| Crystal | Symmetry | Method | Result |
|---|---|---|---|
| PbCu(CO₃)₂ | P1̄ | r²SCAN shifted to the HSE06 gap | refractive index at 589 nm (at 42° from c) 1.74; refractive index at 589 nm (at 23° from b) 1.97; refractive index at 589 nm (nearly perpendicular to the bc plane) 2.03 |
| LaB₂O₄F | Pbca | r2SCAN meta-GGA | electron mass (along b) 28 m_e; electron mass (along c) 49 m_e |